| Compound | Space group | Case | Functional | Remark | Electron-wind coefficient K, the wind's effective charge times the resistivity (negative if pushed along the electron flow) (current along the jump) [μΩ cm] |
|---|---|---|---|---|---|
| Al-Ti compound Al₃Ti | No. 139 | hop of a host Al atom into an adjacent Al vacancy, initial site Al 2b, final site Al 4d, hop distance 2.87 Å, jump vector [0, -0.5, -0.25] in crystal coordinates, Strukturbericht D0_22 | PBEsol + a wind-force scattering model | the same calculation in r2SCAN missed its lab check; the scattering model may not suit this case; its sign is often wrong in transition metals | -254 |
| Al-Ti compound Al₂Ti | No. 65 | hop of a host Ti atom into an adjacent Ti vacancy, migration vector (1, 0, 0) in lattice coordinates, length 3.92 Å, a < b setting | r²SCAN + a wind-force scattering model | this method missed its lab check; its sign is often wrong in transition metals | -167 |
| Rh | Fm-3m | jump of one solute Mn atom into a neighboring Rh vacancy, 2.69 Å jump with fractional vector 0, 0.5, 0.5 | r²SCAN + a wind-force scattering model | this method missed its lab check; its sign is often wrong in transition metals | 23 |
| iridium silicide IrSi | No. 62 | hop of a host Si atom into an adjacent Si vacancy, 3.62 Å hop along (-0.5, 0, 0.37) in fractional coordinates | PBEsol + a wind-force scattering model | the same calculation in r2SCAN missed its lab check; the crystal distorts easily, so it may depend on the cell; may depend on the cell's size; its sign is often wrong in transition metals | 177 |
| calcium silicide CaSi₂ | No. 166 | hop of a host Si atom into an adjacent Si vacancy, 2.38 Å hop between symmetry-equivalent Si sites (Wyckoff 6c, shortest bond Si–Si 2.38 Å), jump vector (-0.33, 0.33, 0.03) in fractional coordinates | LAK + a wind-force scattering model | the same calculation in r2SCAN missed its lab check; may be far off, as the crystal has few carriers | -647 |
| Al-W compound Al₅W | No. 182 | hop of a host Al atom into an adjacent Al vacancy, Al(6g) → equivalent site, jump length 2.79 Å, fractional displacement (0.33, 0.66, 0) | RPBE + a wind-force scattering model | the same calculation in r2SCAN missed its lab check; the scattering model may not suit this case; its sign is often wrong in transition metals | -31 |
| Zr-Al compound Zr₄Al₃ | No. 191 | hop of a host Zr atom into an adjacent Zr vacancy, initial site Zr 2e, final site Zr 2d, hop distance 3.4 Å, fractional (Δx, Δy, Δz) = (0.33, 0.67, 0.24) | RPBE + a wind-force scattering model | the same calculation in r2SCAN missed its lab check; the calculated sign isn't robust; its sign is often wrong in transition metals | 41 |
| Mo3Si | Pm-3n | jump of one host Mo atom into a neighboring Mo vacancy, 2.44 Å jump with fractional vector 0, 0, 0.5 | r²SCAN + a wind-force scattering model | this method missed its lab check; the calculated sign isn't robust; its sign is often wrong in transition metals | 29 |